DFT results

formula & space group & system & method & remark & formation energy [eV] \\
\hline
ordered In0.75Ga0.25Se0.75S0.25 & P3m1, trigonal & neutral Ga monovacancy, 32-atom cell, μi = μi(pure element) & PET-OMat-S+D3(BJ) (machine-learned potential) & - & 2.09 \\
ε-FeSi & - & neutral Si monovacancy, Si-rich environment, 32 atoms per supercell & PET-OMat-S (machine-learned potential) & - & 2.99 \\
Al4As3Bi & P3m1 & neutral Al vacancy (site 3 of 4), 32-atom cell, from the pure elements & GGA-PBEsol & - & 1.46 \\
ordered Ga0.4Al0.6As0.2Sb0.8 & Cm, monoclinic & neutral native Ga interstitial, 30-atom cell, μi = μi(pure element) & SevenNet-l3i5 (machine-learned potential) & - & 1.31 \\
ordered AlP0.75As0.25 & Pm, monoclinic & neutral Al antisite on the P site (site 1 of 3), 32-atom cell, μi = μi(pure element) & DFT-LDA & doubtful: it includes the strain energy of another functional's geometry & 4.27 \\
ordered InSb0.75P0.25 & P-43m, cubic & neutral In monovacancy, 32-atom cell, μi = μi(pure element) & DFT-LDA & doubtful: it includes the strain energy of another functional's geometry & 2.40 \\
Hf2ZrCN2 & P-3m1 & neutral Zr vacancy, 24-atom cell, from the pure elements & r²SCAN & - & 2.77 \\
HgMg2SeTe2 & I-4m2, tetragonal & neutral Hg antisite on the Mg site, biaxially strained by +2.4% in the (001) plane (ordered-cell indices), supercell of 30 atoms, chemical potentials of the pure elements & GGA-PBE & doubtful: it includes the strain energy of another functional's geometry & 1.78 \\
Tl3AsSe3 & R3m & neutral As interstitial, 28-atom cell, from the pure elements & DFT-LDA & doubtful: it includes the strain energy of another functional's geometry & 0.83 \\
Al2Ru4NbTi & R-3m, rhombohedral & neutral Ru monovacancy (next to 4 Al, 3 Nb and 1 Ti), 32-atom cell, μi = μi(pure element) & MACE-MPA-0 (machine-learned potential) & - & 2.18 \\
PdSeS & P2_1/c, monoclinic & neutral Se monovacancy, 24-atom cell, μi = μi(pure element) & PET-OMAD-S (machine-learned potential) & - & 1.86 \\
GeBi4Te7 & P-3m1, trigonal & neutral Te monovacancy (site 1 of 4), 36-atom cell, μi = μi(pure element) & PET-OMAD-S (machine-learned potential) & doubtful: it includes the strain energy of another functional's geometry & 1.44 \\